r²SCANh run on Cu16Zn8Sn7CS32 [Cm] finished: net magnetization = 0.00 Bohr magnetons per atom
r²SCAN+rVV10 run on PbCu2Te3 [Imm2, #44] finished: calculated band gap = 0.00 eV
HSE run on LaAgOTe [P4/nmm] finished: calculated minimum direct band gap = 2.47 eV
r²SCAN run on Sc4Hf12H [P3m1, #156], no spin finished: calculated density = 10.60 g/cm^3, atomization energy per atom = 5.66 eV/atom, DOS at the Fermi level = 0.638 per eV per atom